| Formula | System | Functional | Remark | Absolute IR intensity A per cell (E-field perpendicular to the surface) [km/mol] |
|---|---|---|---|---|
| bare rutile-type SnO2(110) | band of the antisymmetric Sn-O stretch of O bonded to Mo and three Sn (the higher in wavenumber of 2 such; one mode per cell) at the reacting site after the step MoO2Cl2 → MoO2Cl* + Cl*, computational cell 1.3 nm² in area | PBEsol | not checked against measurements; the product may have lower forms; less sure, as it couples to atoms that were held | 0.4 |